formula & system & functional & remark & result \\
\hline
m-hafnium oxide & $\mathrm{Sn_{Hf}}$–$\mathrm{Sn_{Hf}}$ complex, charge +1, spin 1/2, about C1 symmetry, nucleus: Hf with 7 O at 2.03 to 2.21 Å, 2.18 Å from the atom with the most spin & DD-PBE0 on HSE06 geometries & the isotropic part lacks core polarization & isotropic ¹⁷⁷Hf hyperfine coupling a -16.0 MHz; axial ¹⁷⁷Hf hyperfine coupling b (A∥ = a + 2b) -0.65 MHz \\
rutile TiO2 with 1 Zn for Ti and 1 W for Ti in 16 formula units & lowest arrangement found, stress-free, space group Fmm2, the ideal rutile cell's axes a ≤ b & r²SCAN+rVV10 & not checked against measurements; undoped rutile TiO2 comes out much too soft; includes local shifts around the defects & mean polar displacement of Ti along a 0.000 Å; mean polar displacement of Ti along b 0.000 Å; mean polar displacement of Ti along c 0.000 Å; ionic polarization from formal charges 0.7 μC/cm² \\